Computed values

ordered Mg0.75Hg0.25Se in P-43m, no. 215, substitutional antimony on the selenium site, 1 in 16; r²SCAN+rVV10; calculated widest gap in the density of states around EF 1.064 eV; calculated energy separation between the highest filled and lowest empty states 0.000 eV